DFT results

Experiment gives Ti (Im-3m) a density of 4.35 g/cm³ (β (bcc)) and a = 3.299 Å (β, bcc). Calculations on Ti (Im-3m) with LDA yield a volumetric mass density of 5.032 g/cm^3, a mean NN distance of 2.738 Å, an a of 3.161 Å and a Ti-site bond length averaged over the 8 nearest neighbours of 2.738 Å.
With PBEsol, we obtain for Hf3GeO8 (P-4m2) a volumetric mass density of 9.492 g/cm^3, a mean NN distance of 2.005 Å, an a of 3.507 Å, a c lattice constant of 10.47 Å and a Ge-site bond length averaged over the 4 nearest neighbours of 1.965 Å.
Calculations on PdAu2In3 (P3m1) with PBEsol yield a volumetric mass density of 11.15 g/cm^3, a mean NN distance of 2.741 Å, an a of 3.525 Å, a c lattice constant of 11.69 Å and a Pd-site bond length averaged over the 6 nearest neighbours of 2.688 Å.
Calculations on tetragonal O6Sn5Zn (P4mm, no. 99) with r²SCAN+D3(BJ) yield a volumetric mass density of 6.101 g/cm^3, a mean NN distance of 2.161 Å, an a of 3.819 Å, a c lattice constant of 14.09 Å and a Zn-site bond length averaged over the 4 nearest neighbours of 1.982 Å.